Computed values

Zn at the coincidence interface of Cu(111) with β-Si3N4(0001) (one solute atom per 0.50 nm², matched at 9:1 surface cells, rotated by 0°, Si3N4 strained by -0.3% and -0.3%) was studied in DFT (r2SCAN) (remark: not checked against measurements; an idealized interface, with no sites tried inside the Si3N4), where its segregation energy from a substitutional site in bulk Cu (negative if bound) (most stable site) equals -0.11 eV.

S at the coincidence-site interface formed by joining Cu(111) to Ti(0001) (substituting for Cu 1.1 Å from the interface plane, one solute atom per 0.66 nm², matched at 4:3 surface cells, rotated by 30°, Ti strained by -0.6% and -0.6%) was studied in DFT (r2SCAN) (remark: not checked against measurements; an idealized interface, with no sites tried inside the Ti), where its segregation energy from a substitutional site in bulk Cu (negative if bound) equals -0.99 eV.

Mo at the Σ5 symmetric tilt grain boundary on the (310) plane with [001] tilt axis in fcc Cu (substituting for Cu 2.7 Å from the boundary plane, one solute atom per 0.81 nm²) was studied in DFT (r2SCAN) (remark: this method missed its lab check), where its segregation energy from a substitutional site in bulk Cu (negative if bound) equals -0.22 eV.

Within DFT (PBEsol), Ag at the coincidence-site interface formed by Cu(111) and wurtzite-type AlN(0001) with Al termination (one solute atom per 0.72 nm², matched at 13:9 surface cells, rotated by 13.9°, AlN strained by -2.2% and -2.2%) (remark: not checked against measurements; an idealized interface, with no sites tried inside the AlN) is found to have a segregation energy from a substitutional site in bulk Cu (negative if bound) (most stable site) of -0.26 eV.

Within DFT (r2SCAN), interfacial Cl in the coincidence cell of Cu(111) on Ta-terminated trigonal Ta2N(0001) (substituting on the most open Cu site, one solute atom per 0.72 nm², matched at 13:9 surface cells, rotated by 13.9°, Ta2N strained by -1.2% and -1.2%) (remark: not checked against measurements; an idealized interface, with no sites tried inside the Ta2N) is found to have a segregation energy from a substitutional site in bulk Cu (negative if bound) of 0.02 eV.

Within DFT (PBEsol), tantalum at the coincidence interface of copper (111) with silicon-terminated 3C-SiC(111) (one solute atom per 0.72 nm², matched at 13:9 surface cells, rotated by 13.9°, SiC strained by -1.4% and -1.4%) (remark: not checked against measurements; an idealized interface, with no sites tried inside the SiC) is found to have a segregation energy from a substitutional site in bulk Cu (negative if bound) (most stable site) of -1.03 eV.

Within DFT (r2SCAN), interfacial Co in the Cu(111)/Ta-TaN(0001) coincidence interface (Ta-terminated TaN, WC structure type) (substituting on the most compressed Cu site, one solute atom per 0.66 nm², matched at 4:3 surface cells, rotated by 30°, TaN strained by -0.6% and -0.6%) (remark: not checked against measurements; an idealized interface, with no sites tried inside the TaN) is found to have a segregation energy from a substitutional site in bulk Cu (negative if bound) of -0.03 eV.

Within DFT (r2SCAN), Pd at the coincidence interface of Cu(111) with bcc Ta(110) (one solute atom per 0.78 nm², matched at 14:10 surface cells, rotated by 10.2°, Ta strained by 3.1% and -2.7%) (remark: not checked against measurements; an idealized interface, with no sites tried inside the Ta) is found to have a segregation energy from a substitutional site in bulk Cu (negative if bound) (most stable site) of -0.42 eV.

Ti segregant at the N-terminated Cu(111)/TiN(111) coincidence interface (substituting for Cu 0.3 Å from the interface plane, one solute atom per 0.66 nm², matched at 4:3 surface cells, rotated by 30°, TiN strained by -2.4% and -2.4%) was studied in DFT (r2SCAN) (remark: not checked against measurements; an idealized interface, with no sites tried inside the TiN; the two sides sheared, so it depends on the coverage), where its segregation energy from a substitutional site in bulk Cu (negative if bound) equals -2.63 eV.

Ge at the coincidence-site interface formed by joining Cu(111) to Ru(0001) (substituting for Cu 3.2 Å from the interface plane, one solute atom per 0.72 nm², matched at 13:12 surface cells, rotated by 16.1°, Ru strained by -2.7% and -2.7%) was studied in DFT (r2SCAN) (remark: not checked against measurements; an idealized interface, with no sites tried inside the Ru), where its segregation energy from a substitutional site in bulk Cu (negative if bound) equals -0.04 eV.